Calculations on silver thioarsenate (space group I-42m) with LAK yield a calculated energy gap of 1.08 eV. Calculations on rock-salt indium phosphide (-1.5% biaxial strain in the (001) plane, other dimensions held) with AM05 yield a calculated energy gap of 0.00 eV. Experiment gives unstrained InP (phase not stated) a band gap of 1.41 eV (77 K). With HSE, we obtain for AgLaSe3Sr (space group C2/m) (-0.75% biaxial strain in the (010) plane) a calculated energy gap of 1.75 eV. With HSE, we obtain for BrCl2Rb (space group R-3m) (-1% biaxial strain in the (0001) plane) a calculated energy gap of 3.77 eV. Calculations on Al3AuO6 (space group P-1) (at 6 GPa) with HSE yield a calculated energy gap of 3.56 eV. With HSE, we obtain for BaCuFeLuO5 (space group P4mm) (-0.75% uniaxial strain along [110]) (remark: not the ground state) a calculated energy gap of 0.00 eV. With HSE, we obtain for PdNiPtSi2 (space group Pmc21) (+2.4% biaxial strain in the (100) plane) a calculated energy gap of 0.00 eV. Calculations on trigonal iron thiogallate (spins alternating (0001) planes) with SOGGA11 yield a calculated energy gap of 0.00 eV. With HSE06+D3(BJ), we obtain for C9H4Cl3IO (space group P-1) (at 3 GPa) a calculated energy gap of 4.11 eV. Calculations on CaKO6Ta2 (space group Cmmm) with HSEsol yield a calculated energy gap of 0.00 eV. With HSE, we obtain for C6H12O6Re2S2 (space group P-1) a calculated energy gap of 3.29 eV. With B1WC, we obtain for BiGe2NbO6 (space group R3) (on the lattice of Sn2BiNbO6) a calculated energy gap of 3.03 eV.